With r2SCAN+rVV10, we obtain for a substitutionally disordered alloy of Bi1.278Au0.722Se3 (R-3m, rhombohedral) (remark: The cell didn't keep the structure that is given, since its atoms moved up to 1.1 Å from their sites, so its values are those of a distorted form; Its Au was calculated without spin, though such an ion may have a moment. In our three tests the state with spin was the lower, so these values may be a wrong state's) an enthalpy of mixing of 46.1 meV per atom, a regular solution parameter Ω of 0.500 eV per shared site, a theoretical density of 7.93 g/cm^3 and a relative volume deviation from Vegard's law of 5.3 %.
With DFT-r2SCAN, we obtain for the (110) face of Li7Sn2 (Cmmm, orthorhombic) (top layer half a plane of Li, then 2 Li) an average surface stress (fxx + fyy)/2 (positive in tension) of 0.8 N/m.